First-principles data

crystal	space group	theory	E_f [eV atom⁻¹]	observed
Fe2O3	Cmc21	HSE06	-1.7	Fe2O3 (α, R-3c): formation enthalpy = -824.2 kJ/mol (298 K)